{"formula": "V2Ti2CN", "sg": "Pm", "xc": "PBE", "average of the 3 shortest interatomic distances from the V site [Å]": 2.013}